r2SCAN on HSE06 geometries gives Zr replacing Ga in zincblende GaAs (No. 216) (charge 0, spin 1/2, about D2 symmetry, nucleus: As with 3 Ga at 2.44 to 2.45 Å and 1 Zr at 2.61 Å, 2.61 Å from the atom with the most spin, mean of 4 alike) (remark: another electronic state than HSE06's) a CQ(⁷⁵As) of -107 MHz and a site spin magnetisation (Voronoi-cell integration) of 0.016 electrons.